Computed values

compound & system & theory & E$_k$ of SiO normal to the surface (t = 80.94 fs) [eV] & E$_k$ of SiO normal to the surface (t = 103.4 fs) [eV] & E$_k$ of SiO normal to the surface (t = 125.9 fs) [eV] \\
\hline
H-capped Si$_{0.5}$Ge$_{0.5}$(100)-(2×1) surface (one H per dimer atom) to which 6.5 O per nm² have been added & recoil ejection of SiO from the surface, outward-normal kick to the whole SiO group incl. shared ligands, 1 Si-Ge, 2 Si-O and 1 O-Si bonds to the surface, Si 2.45 Å below the highest atom, 1.22 nm² cell, 0 K, one trajectory, 17.73 eV recoil & r2SCAN molecular dynamics & 1.23 & 1.06 & 1.11 \\